{"compound": "hexagonal antiperovskite Ba₃SbN", "method": "r²SCANh", "calculated E_g [eV]": 1.60}
{"compound": "hexagonal intermetallic Pr₃MgBi₅", "space_group": "No. 193", "method": "r2SCAN meta-GGA", "volume per atom [A^3/atom]": 30.2}
{"compound": "CaBe13", "space_group": "Fm-3c", "method": "r²SCAN+rVV10", "formation energy from the elements [eV atom⁻¹]": -0.11}
{"compound": "spinel V₂ZnO₄", "method": "r2SCAN meta-GGA", "calculated smallest direct gap [eV]": 0.34}